{"formula": "Hf3TiBi2P2", "sg": "P3m1, trigonal", "case": "(11-20) surface plane, 9.4 Å thick", "xc": "r²SCAN+SOC", "electronic density of states near the Fermi level (within about 0.2 eV) [states/eV per atom]": 0.417}
{"formula": "LiCaSn", "sg": "P-6m2, hexagonal", "xc": "r²SCAN", "electronic density of states near the Fermi level (within about 0.2 eV) [states/eV per atom]": 0.363}
{"formula": "Mg2Rh3In", "sg": "P4/mmm", "xc": "rev-vdW-DF2", "electronic density of states near the Fermi level (within about 0.2 eV) [states/eV per atom]": 0.497}
{"formula": "La3Cu2Sn2", "sg": "Immm, orthorhombic", "case": "(100) surface plane, 10.9 Å thick", "xc": "GGA-PBEsol", "electronic density of states near the Fermi level (within about 0.2 eV) [states/eV per atom]": 1.215, "spin polarization ratio near the Fermi energy [%]": 8.61, "maximum local spin moment [μ_B]": 0.147}
{"formula": "TaIr", "sg": "Pmma", "case": "(100) surface, 13.7 Å film", "xc": "GGA-PBEsol", "electronic density of states near the Fermi level (within about 0.2 eV) [states/eV per atom]": 0.595}
{"formula": "CoPt2Ni4", "case": "slab cut parallel to the (100) plane, thickness ≈ 8 Å, indices referred to the ordered cell", "xc": "r²SCAN", "electronic density of states near the Fermi level (within about 0.2 eV) [states/eV per atom]": 0.891, "spin polarization ratio near the Fermi energy [%]": -66.61, "maximum local spin moment [μ_B]": 2.119}
{"formula": "HfV2Ga4", "sg": "I4/mmm, tetragonal", "case": "(101) surface plane, 16.0 Å thick", "xc": "vdW-DF3-opt1", "electronic density of states near the Fermi level (within about 0.2 eV) [states/eV per atom]": 0.607}
{"formula": "Ti4CuSi4", "sg": "C2/m, monoclinic", "case": "(010) surface plane, 5.4 Å thick", "xc": "SG4", "electronic density of states near the Fermi level (within about 0.2 eV) [states/eV per atom]": 1.054}
{"formula": "AuCu2Zn", "sg": "I-4m2", "case": "(100) surface, 9.4 Å film", "xc": "r²SCAN+rVV10", "remark": "doubtful", "electronic density of states near the Fermi level (within about 0.2 eV) [states/eV per atom]": 0.248}
{"formula": "Hf2NiGeSi", "sg": "C2/m, monoclinic", "case": "(010) surface plane, 7.7 Å thick", "xc": "HSE", "electronic density of states near the Fermi level (within about 0.2 eV) [states/eV per atom]": 0.541}
{"formula": "CaCu2Al2", "sg": "I4/mmm, tetragonal", "case": "(100) surface plane, 6.2 Å thick", "xc": "r²SCAN", "remark": "doubtful", "electronic density of states near the Fermi level (within about 0.2 eV) [states/eV per atom]": 0.499}
{"formula": "HfTi3C2N2", "sg": "P4mm, tetragonal", "case": "(110) surface plane, 4.4 Å thick", "xc": "r²SCAN+SOC", "electronic density of states near the Fermi level (within about 0.2 eV) [states/eV per atom]": 0.340}
{"formula": "V8Ru", "sg": "I4/mmm, tetragonal", "xc": "r²SCAN+SOC", "electronic density of states near the Fermi level (within about 0.2 eV) [states/eV per atom]": 1.201}
{"formula": "In5P3As2", "sg": "R-3m", "case": "(11-20) surface, 3.9 Å film", "xc": "DFT-LDA", "electronic density of states near the Fermi level (within about 0.2 eV) [states/eV per atom]": 0.322}
{"formula": "Sc4AgIn2Ga", "sg": "R-3m", "case": "(10-10) surface, 5.6 Å film", "xc": "HSE", "electronic density of states near the Fermi level (within about 0.2 eV) [states/eV per atom]": 0.738}
{"formula": "CeTiGe", "sg": "P4/nmm, tetragonal", "case": "(100) surface plane, 10.0 Å thick", "xc": "GGA-PBEsol", "electronic density of states near the Fermi level (within about 0.2 eV) [states/eV per atom]": 2.551, "spin polarization ratio near the Fermi energy [%]": 49.15, "maximum local spin moment [μ_B]": 0.902}